Simulation summary

crystal & space group & theory & result \\
\hline
ZnNi$_2$La$_2$ & Immm, no. 71 & DFT-r2SCAN & bulk elastic modulus 74 GPa \\
bismuth metasilicate & Cmc2$_1$, no. 36 & DFT-r2SCAN & mass density 7.82 g/cm³; E$_{compound}$ − E$_{competing}$ phases 11 meV per atom; cohesive energy 4.91 eV per atom \\